Computed values

Q: What does r2SCAN+rVV10 give for GaTaOBr2Cl2 (P1)?
A: The hole effective mass (harmonic mean over directions) is 0.726 m0.

Task: estimate the r2SCAN result for Ca2Ag3AuSi2S8 (P2).
Answer: hole effective mass (harmonic mean over directions) 0.963 m0 and median optical excitation energy 5.940 eV